DFT results

| crystal | case | method | remark | d(H_mol···O_inh), shortest [Å] | h(Ru) of the precursor above the uppermost heavy atom of the unperturbed layer [Å] | net charge of the adsorbed molecule by Bader charge analysis [e] |
|---|---|---|---|---|---|---|
| SiOCH, modeled as methylated amorphous SiO₂ with 2.8 Si-CH₃ and 1.4 OH per nm² | tricarbonyl(2,3-dimethylbutadiene)ruthenium adsorbed on a full inhibitor layer of acetic acid (bound by AcOH + OH* → C2H3O2* + H2O; 0.7 per nm²), surface cell area 1.45 nm² | r²SCAN+rVV10 | one patch of a glass that a learned potential made; the slab may have a lower form | 2.36 | 1.1 | 0.01 |